- wurtzite GeC in P63mc, started as wurtzite: GFN1-xTB (tight binding) volume per atom 12.4 Å³ per atom
- GdNiGa2 in Cmmm: WC near-Fermi-level density of states (DOS, window half-width ≈ 0.2 eV) 0.594 states/eV per atom, electron spin polarization in an energy window around EF -4.62 %, largest local magnetic moment (spin contribution) 6.959 μ_B
- zinc-blende ZnTe: PBE cell parameter a 6.179 Å, mass per unit volume 5.433 g/cc, average nearest-neighbor distance 2.676 Å, shortest bond length from Te to its first coordination sphere 2.676 Å, d_max from Te to its first coordination shell 2.676 Å; vs measured: a = 6.101 Å (zincblende, 298 K), density = 5.51 g/cm³ (300 K)
- PdSeS in P2_1/c, (010) biaxial strain, ε = -2.4%: PBEsol electron effective mass m* 0.43 m_0